With GLLB-SC, we obtain for Na2O2 (P-62m) a calculated band gap in GLLB-SC of 4.59 eV.